DFT results

HSE06 predicts that WMoTeSe3 (P3m1) has a calculated min. direct gap of 1.05 eV, a calculated band gap including spin-orbit coupling of 0.86 eV and a calculated smallest direct gap including spin–orbit coupling (SOC) of 0.86 eV.